- monoclinic Ba₄AsI₅ (C2/m): r2SCAN (remark: doubtful) hole mass (harmonic mean over directions) 1.012 m_e
- monoclinic Ca₂SnGeS₄ (P2/m): LDA hole mass (harmonic mean over directions) 0.361 m_e, shear modulus (Hill average) 41.01 GPa, Young's modulus (Hill average) 102.4 GPa, Poisson's ratio (Hill average) 0.248, longitudinal speed of sound in a polycrystal 5.672 km/s
- BiSeO (I4/mmm): r2SCAN (remark: doubtful) hole mass (harmonic mean over directions) 0.628 m_e
- monoclinic HfTiSe₄ (P2₁): r2SCAN hole mass (harmonic mean over directions) 0.318 m_e, highest zone-centre vibration of the computed cell 266.6 cm⁻¹, energy of mixing from HfSe2 and TiSe2 in the P21/c structure 12.29 meV/atom
- trigonal Ba₃STe₂ (P-3m1): WC hole mass (harmonic mean over directions) 0.454 m_e
- cubic LiNbIrIn (F-43m): mBJ hole mass (harmonic mean over directions) 0.263 m_e
- monoclinic Sr₂Sc₂O₅ (C2/m): PBEsol hole mass (harmonic mean over directions) 1.391 m_e, shear modulus (Hill average) 44.31 GPa, Young's modulus (Hill average) 113.4 GPa, Poisson's ratio (Hill average) 0.280, longitudinal speed of sound in a polycrystal 5.740 km/s
- tetragonal NaSr₂SbO (P4/mmm): r2SCAN hole mass (harmonic mean over directions) 0.178 m_e